DFT results

Compound	Space group	System	Functional	IP [eV]
BiSb₂GaTe₆	Cm, #8	2D sheet, 3 layers	r²SCAN+D3(BJ)	4.93
(010) double perovskite WNiCa₂O₆ surface	-	11.0 Å film	HSEsol	6.43